Simulation summary

Calculations on Zr3Rh2AuAl3 (P-62m) with r²SCAN yield an a of 7.264 angstrom, a length of lattice vector c of 3.478 angstrom, a density ρ of 7.914 g/cm³ and an average distance from each atom to its closest neighbor of 2.697 angstrom.
With PBEsol, we obtain for In3Al3Sb2As4 (P3m1) (-1% biaxial strain in the (11-20) plane) (remark: without LO-TO splitting) a highest-frequency Γ mode without LO–TO splitting of 367 cm^-1.
With PBEsol, we obtain for MgHgZnCdTe4 (Cm) a calculated Eg of 0.56 eV.
Calculations on Zn6S5O (Pm) with PBEsol (remark: without LO-TO splitting) yield a highest-frequency Γ mode without LO–TO splitting of 447 cm^-1.
With r²SCAN, we obtain for KTe (P63/mmc) a minimum optical phonon frequency ω_min at the Γ point (imaginary modes negative) of 31.90 cm^-1.
Calculations on LaYRh2 (Pm) with PBEsol yield an atomic volume of 21.5 Å^3/atom.
Calculations on Pt4Sn (I4/m) with r²SCAN yield a formation energy from the elements of -0.23 eV/atom.
With r²SCAN, we obtain for Sr2CaWO6 (C2/m) a hole conductivity effective mass (directional harmonic mean) of 3.107 m_e and a highest phonon frequency at q = 0 for the cell used in the calculation of 828.1 cm^-1.
Calculations on YCuP2 (I-4m2) with PBEsol yield a direction-averaged ρλ of 25.55 10⁻¹⁶ Ω m², an in-plane ρλ product of 24.39 10⁻¹⁶ Ω m², a ρλ figure of merit for c-axis transport of 28.25 10⁻¹⁶ Ω m², an isotropic Poisson ratio (VRH) of 0.248, a longitudinal sound speed in the polycrystalline material of 6.177 km s⁻¹ and a transverse sound velocity vt of the polycrystalline aggregate of 3.575 km s⁻¹.
Calculations on Cu4Zn2Sn2Se7S (P1) with PBEsol yield a calculated Eg of 0.00 eV.
Calculations on Sr2CN2F2 (P-3m1) (uniaxially strained by +1% along [1-100]) with SevenNet-l3i5 (machine-learned potential) yield a minimum optical phonon frequency ω_min at the Γ point (imaginary modes negative) of 71.98 cm^-1.
Calculations on LiLu2TaO6 (P21/c) with DD-r²SCANH yield a calculated Eg of 6.91 eV.